## Sr24Ca7GeO32 (space group R3m)
r²SCAN results
density: 4.67 g/cm³
energy above competing phases: 56 meV/atom
cohesive energy: 5.32 eV/atom

## Sm4NiCd (space group F-43m)
r²SCAN results
energy of the cheapest swap of two unlike atoms: 0.94 eV

## SrZn2O3 (space group Immm)
HSE results
strongest Raman line above 50 cm⁻¹ in HSE06: 383 cm⁻¹
scattering efficiency of the strongest Raman line above 50 cm⁻¹ in HSE06: 24.6 10⁻⁹ per cm and steradian
scattering efficiency of all the Raman lines above 50 cm⁻¹, longitudinal ones aside, in HSE06: 45.5 10⁻⁹ per cm and steradian
share of the strongest Raman line in the spectrum's area, in HSE06: 54 %
highest vibration at Γ, without the longitudinal shift, in HSE06: 589 cm⁻¹

## V7Mo (space group R-3m)
r²SCAN results
calculated band gap: 0.00 eV

## Zn2TaN3 (space group Immm)
a learned potential, on a structure that the potential relaxed and DFT didn't results
volume by a learned potential, on a structure that it relaxed and DFT didn't: 10.34 Å³ per atom
formation energy by a learned potential, on a structure that it relaxed and DFT didn't: -0.440 eV per atom
energy above rivals by a learned potential, on a structure that it relaxed and DFT didn't: 145 meV per atom

## full-Heusler Fe2VGa
r²SCAN results
formation energy: -0.16 eV per atom

## ScRh7 (space group Fm-3m)
phonons alone in r2SCAN, at 300 K results
mean free path of electrons at 300 K in r2SCAN: 7.5 nm

## chalcopyrite InAlAs2, (110) face
r²SCAN results
ionization potential: 5.40 eV